[r2SCAN] Zr2AlGe in P21/m, (010) surface (remark: on (010), next to Al and Zr): adsorption energy ΔE_ads of H2 dissociated into neighboring fragments, calculated with r2SCAN = -1.38 eV
[r2SCAN] tetragonal As2 Cu1 In3 Se2(100) in P-4m2 (remark: on the CuInAsSe side of (100), next to In and Se): adsorption energy ΔE_ads of H2 dissociated into neighboring fragments, calculated with r2SCAN = 0.37 eV
[r2SCAN] monoclinic N3 O2 Zr8(100) in C2/m (remark: on (100), next to Zr): adsorption energy ΔE_ads of H2 dissociated into neighboring fragments, calculated with r2SCAN = -2.34 eV
[r2SCAN] orthorhombic Ga2 Hf3 Ta1(111) in Fmm2 (remark: on the second side of (111), next to Hf and Ta): adsorption energy ΔE_ads of H2 dissociated into neighboring fragments, calculated with r2SCAN = -1.57 eV
[r2SCAN] Fe4Ni in R-3m, (01-15) surface (remark: on (01−15), next to Fe and Ni): adsorption energy ΔE_ads of H2 dissociated into neighboring fragments, calculated with r2SCAN = -1.13 eV
[r2SCAN] orthorhombic Ca1 O4 Ru1(111) in Pbcn (remark: on (111), next to O): adsorption energy ΔE_ads of H2 dissociated into neighboring fragments, calculated with r2SCAN = -1.84 eV
[r2SCAN] cubic Ca3 In1 O1(100) in Pm-3m (remark: on the Ca2O side of (100), next to Ca and In): adsorption energy ΔE_ads of H2 dissociated into neighboring fragments, calculated with r2SCAN = -0.75 eV
[r2SCAN] monoclinic C4 Nb5 Ti1(100) in C2/m (remark: on (100), next to Nb): adsorption energy ΔE_ads of H2 dissociated into neighboring fragments, calculated with r2SCAN = -2.02 eV
[r2SCAN] ScIn in P4/mmm, (110) surface (remark: on (110), next to In and Sc): adsorption energy ΔE_ads of H2 dissociated into neighboring fragments, calculated with r2SCAN = 0.08 eV
[r2SCAN] FeCo2Al4 in I4/mmm, (101) surface (remark: on the FeCoAl2 side of (101), next to Co and Fe): adsorption energy ΔE_ads of H2 dissociated into neighboring fragments, calculated with r2SCAN = -1.25 eV
[r2SCAN] BaRu2O8 in C2/m, (110) surface (remark: on (110), next to O): adsorption energy ΔE_ads of H2 dissociated into neighboring fragments, calculated with r2SCAN = -2.29 eV
[r2SCAN] Mg2Ag5Al in Pbam, (201) surface (remark: on (201), next to Ag and Mg): adsorption energy ΔE_ads of H2 dissociated into neighboring fragments, calculated with r2SCAN = -0.04 eV